When CaZnMn$_3$Si$_5$O$_{15}$ in P-1, triclinic is calculated with r²SCAN+U, the bulk/shear modulus ratio is 2.07, the longitudinal wave speed c$_L$ is 6.99 km/s, the transverse speed of sound is 3.79 km/s, the mean sound speed is 4.23 km/s, the characteristic Debye temperature Θ is 555 K and the minimum phonon thermal conductivity is 1.6 W/mK.
We ran r²SCAN on Ru$_2$Rh$_4$Pd in R-3m, rhombohedral (remark: metallic, and in good metals electrons carry most of the heat) and found that its bulk/shear modulus ratio is 1.83, its longitudinal wave speed c$_L$ is 6.22 km/s, its transverse speed of sound is 3.50 km/s, its mean sound speed is 3.89 km/s, its characteristic Debye temperature Θ is 483 K and its minimum phonon thermal conductivity is 1.3 W/mK.
We ran r²SCAN on VWMo$_4$ in Cmmm, orthorhombic (remark: metallic, and in good metals electrons carry most of the heat) and found that its bulk/shear modulus ratio is 2.20, its longitudinal wave speed c$_L$ is 6.22 km/s, its transverse speed of sound is 3.31 km/s, its mean sound speed is 3.70 km/s, its characteristic Debye temperature Θ is 444 K and its minimum phonon thermal conductivity is 1.2 W/mK.
We ran r²SCAN on Y$_4$CoSe$_2$S in P2/m, monoclinic (remark: metallic, and in good metals electrons carry most of the heat) and found that its bulk/shear modulus ratio is 1.61, its longitudinal wave speed c$_L$ is 5.00 km/s, its transverse speed of sound is 2.91 km/s, its mean sound speed is 3.23 km/s, its characteristic Debye temperature Θ is 337 K and its minimum phonon thermal conductivity is 0.74 W/mK.
We ran r²SCAN on YMgIr$_4$ in F-43m, cubic (remark: metallic, and in good metals electrons carry most of the heat) and found that its bulk/shear modulus ratio is 3.71, its longitudinal wave speed c$_L$ is 4.49 km/s, its transverse speed of sound is 2.00 km/s, its mean sound speed is 2.26 km/s, its characteristic Debye temperature Θ is 261 K and its minimum phonon thermal conductivity is 0.71 W/mK.
We ran r²SCAN on V$_7$Mo$_2$ in C2/m, monoclinic (remark: metallic, and in good metals electrons carry most of the heat) and found that its bulk/shear modulus ratio is 5.00, its longitudinal wave speed c$_L$ is 5.84 km/s, its transverse speed of sound is 2.32 km/s, its mean sound speed is 2.63 km/s, its characteristic Debye temperature Θ is 327 K and its minimum phonon thermal conductivity is 1.0 W/mK.
When VPd9Au2 in P4/mmm is calculated with r²SCAN (remark: metallic, and in good metals electrons carry most of the heat), the bulk/shear modulus ratio is 3.45, the longitudinal wave speed c$_L$ is 4.38 km/s, the transverse speed of sound is 2.00 km/s, the mean sound speed is 2.26 km/s, the characteristic Debye temperature Θ is 271 K and the minimum phonon thermal conductivity is 0.76 W/mK.
When Y$_3$FeAg in P2$_1$/m, monoclinic is calculated with r²SCAN (remark: metallic, and in good metals electrons carry most of the heat), the bulk/shear modulus ratio is 2.53, the longitudinal wave speed c$_L$ is 3.91 km/s, the transverse speed of sound is 1.99 km/s, the mean sound speed is 2.23 km/s, the characteristic Debye temperature Θ is 226 K and the minimum phonon thermal conductivity is 0.51 W/mK.
When Na5Hf2F13 in C2/m is calculated with r²SCAN, the bulk/shear modulus ratio is 2.17, the longitudinal wave speed c$_L$ is 4.30 km/s, the transverse speed of sound is 2.30 km/s, the mean sound speed is 2.57 km/s, the characteristic Debye temperature Θ is 324 K and the minimum phonon thermal conductivity is 0.89 W/mK.
When Y3Ir4P4 in Immm is calculated with r²SCAN (remark: metallic, and in good metals electrons carry most of the heat), the bulk/shear modulus ratio is 2.02, the longitudinal wave speed c$_L$ is 5.35 km/s, the transverse speed of sound is 2.92 km/s, the mean sound speed is 3.26 km/s, the characteristic Debye temperature Θ is 376 K and the minimum phonon thermal conductivity is 0.93 W/mK.
When Pt$_9$Zn$_2$In in P4/mmm, tetragonal is calculated with r²SCAN (remark: metallic, and in good metals electrons carry most of the heat), the bulk/shear modulus ratio is 3.20, the longitudinal wave speed c$_L$ is 4.23 km/s, the transverse speed of sound is 1.99 km/s, the mean sound speed is 2.24 km/s, the characteristic Debye temperature Θ is 269 K and the minimum phonon thermal conductivity is 0.74 W/mK.
When Rb$_4$MnF$_6$ in R-3c, rhombohedral is calculated with r²SCAN+U, the bulk/shear modulus ratio is 1.94, the longitudinal wave speed c$_L$ is 3.64 km/s, the transverse speed of sound is 2.01 km/s, the mean sound speed is 2.24 km/s, the characteristic Debye temperature Θ is 248 K and the minimum phonon thermal conductivity is 0.59 W/mK.